First-principles data

## O at the Σ9 (114)[1-10] symmetric tilt boundary in face-centred cubic Ir, substitutional solute on the Ir site, 3.19 atoms nm⁻²
r2SCAN + Landauer transport results
remark: this method missed its lab check on pure metals' clean boundaries; a lower structure may exist; may not be converged
specific resistance added to the clean boundary's: 0.167 fΩ m²
specific resistance: 0.717 fΩ m²
mean electron reflection probability: 59.5 %
Landauer conductance per area: 0.8300 ×10¹⁵ S/m²

## Si at the Σ11(113)[1-10] STGB in bcc W, substitutional solute on the W site, 1.0 atoms nm⁻²
LAK + Landauer transport results
remark: the same calculation in r2SCAN missed its lab check on pure metals' clean boundaries; may not be converged
specific resistance added to the clean boundary's: 0.020 fΩ m²
specific resistance: 1.49 fΩ m²
mean electron reflection probability: 52.9 %
Landauer conductance per area: 0.3543 ×10¹⁵ S/m²